monoclinic ZrS$_{2}$Cl$_{2}$ (C2/m, #12)
functional: hybrid DFT (HSE06)
theoretical layer band gap: 2.62 eV

triclinic gallium selenide GaSe$_{2}$ (P-1, #2)
functional: r2SCAN+rVV10
theoretical layer band gap: 1.08 eV
theoretical layer least direct gap: 1.14 eV